Simulation summary

* hexagonal ordered ReS0.5Se1.5 in P-6m2, on the lattice of W2SSe3: PBE density of states N(E) averaged over approximately E_F ± 0.4 eV 0.822 states/eV per atom, maximum spin magnetic moment on a single atom 0.000 μ_B
* hexagonal Ta5NbC6 in P-6, on the lattice of Ta5NbN6: rSCAN density of states N(E) averaged over approximately E_F ± 0.4 eV 0.506 states/eV per atom
* rhombohedral Ge3Ga2Te6 in R3m, +2% biaxial strain in the (0001) plane, other dimensions held: rev-vdW-DF2 density of states N(E) averaged over approximately E_F ± 0.4 eV 0.334 states/eV per atom, strain-induced change in total energy 6.908 meV/atom, average in-plane stress (tensile positive) 1.983 GPa
* PbSi5Ge6 in P3m1, -2% uniaxial strain along [0001]: RPBE density of states N(E) averaged over approximately E_F ± 0.4 eV 0.095 states/eV per atom, strain-induced change in total energy 2.584 meV/atom, uniaxial stress (tension positive) -1.854 GPa